DFT results

We ran DFT-r2SCAN on MoCoF₆ in R3̄ (remark: not the ground state) and found that its net moment is 0.62 μB/atom. When NiCoSi₂ in P4mm (lattice parameters set to PtNiSi₂ values) is calculated with PBEsol+SOC, the net moment is 0.08 μB/atom.